Simulation summary

* Rh(CH2CHCH2)2 on CO-precovered Rh(111) (5.7 CO/nm²), 1.57 nm² cell: rev-vdW-DF2 shortest adsorbate-surface Rh-Rh bond length 2.47 angstrom, shortest adsorbate-to-substrate C–Rh bond distance 2.13 angstrom, maximum Rh-C bond length within the adsorbate 2.22 angstrom, maximum C-C bond length within the adsorbate 1.47 angstrom